Calculated properties

Sb_P (site 1 of 2) in Al3As2P (Pm) (on 1 of 8 sublattice sites) was studied in r²SCAN, where its energy of substitution equals 1.24 eV.
Within HSE06, Pd_Cu in CdCu2GeS3Te (Cm) (on 1 of 8 sublattice sites) (remark: doubtful: it includes the strain energy of another functional's geometry) is found to have an energy of substitution of 0.88 eV.
Al_Ge (next to 2 Ge, 3 Si and 5 W) in ordered W0.8Mo0.2GeSi (P1) (on 1 of 10 sublattice sites) was studied in GGA-PBEsol, where its energy of substitution equals -0.52 eV.
Within r²SCAN, Ag substituting for Cu in Mg4CuO5 (I4/mmm) (1 in 5) is found to have an energy of substitution of 1.57 eV.
La_Ca in Al5CaRh (P4/mmm) (on 1 of 4 sublattice sites) was studied in PET-OMAD-S (machine-learned potential), where its energy of substitution equals -0.40 eV.
Al_Si in silicon monotelluride (SiTe) (R-3m) (on 1 of 14 sublattice sites) was studied in HSE06 (remark: doubtful: it includes the strain energy of another functional's geometry), where its energy of substitution equals -0.87 eV.
Ca_Rb (10-fold site) in CoO2Rb5Te (P4/mmm) (on 1 of 20 sublattice sites) was studied in r2SCAN+rVV10, where its energy of substitution equals 0.17 eV.
In_Ti in zinc titanium nitride (ZnTiN2) (Pna2_1) (on 1 of 8 sublattice sites) was studied in mBEEF (remark: doubtful: it includes the strain energy of another functional's geometry), where its energy of substitution equals 5.82 eV.
Ni substituting for Zn (next to 7 Ag, 2 Au and 3 Zn) in Au2Ag5Zn4 (C2/m) (1 in 12) was studied in r²SCAN, where its energy of substitution equals 0.63 eV.
Ta_Sb (next to 6 Se) in Sb2Se2Te (R3m) (on 1 of 14 sublattice sites) was studied in optB86b-vdW (remark: doubtful: it includes the strain energy of another functional's geometry), where its energy of substitution equals 0.01 eV.
Pd_Sn in AgAu2In2Sn (P-4m2) (on 1 of 4 sublattice sites) was studied in PET-OMat-S (machine-learned potential), where its energy of substitution equals 0.09 eV.
Within HSE06, Mo_Ru in B2 RuV (on 1 of 16 sublattice sites) is found to have an energy of substitution of -1.24 eV.
Ir_Nb in ferroelectric LN (on 1 of 8 sublattice sites) was studied in SOGGA (remark: doubtful: it includes the strain energy of another functional's geometry), where its energy of substitution equals 8.03 eV.
Si_Ga in GaPt3Sc4 (R-3m) (on 1 of 4 sublattice sites) was studied in BEEF-vdW (remark: doubtful: it includes the strain energy of another functional's geometry), where its energy of substitution equals 0.11 eV.
Ga substituting for Sb in Sc4Ge2Sb (I-42d) (1 in 4) was studied in HSE06, where its energy of substitution equals 0.73 eV.
Within MACE-MPA-0 (machine-learned potential), Rh_Ga (site 2 of 2) in CaGa4O7 (C2/c) (on 1 of 8 sublattice sites) is found to have an energy of substitution of 5.28 eV.
Within GGA-PBEsol, S_O (next to 3 Ca and 3 Mg) in Ca2MgO3 (P-3m1) (on 1 of 12 sublattice sites) is found to have an energy of substitution of 3.40 eV.
Au_Zn in CaGa3Zn2 (P6/mmm) (on 1 of 12 sublattice sites) was studied in LDA (remark: doubtful: it includes the strain energy of another functional's geometry), where its energy of substitution equals -0.77 eV.
Within r2SCAN+SOC, Sr_La in Al9Ca2La (R-3m) (on 1 of 4 sublattice sites) (remark: doubtful: it includes the strain energy of another functional's geometry) is found to have an energy of substitution of 0.92 eV.
Within rev-vdW-DF2, Cd_Ag in AgInSn2 (P4/mmm) (on 1 of 9 sublattice sites) (remark: doubtful: it includes the strain energy of another functional's geometry) is found to have an energy of substitution of 0.00 eV.
Within HSE06, In_Si in B2SiTa5 (Fmmm) (on 1 of 4 sublattice sites) is found to have an energy of substitution of 3.65 eV.
Within SevenNet-l3i5 (machine-learned potential), In_Mg in AuGa3Mg3Pd2 (P-62m) (on 1 of 9 sublattice sites) is found to have an energy of substitution of 0.56 eV.
S_O (4-fold site) in calcium metagermanate perovskite (Pnma) (on 1 of 24 sublattice sites) was studied in MACE-MPA-0 (machine-learned potential), where its energy of substitution equals 4.35 eV.
Y substituting for Bi (site 3 of 3) in BiTe (P-3m1) (1 in 18) was studied in r2SCAN+D3(BJ) (remark: doubtful), where its energy of substitution equals -0.68 eV.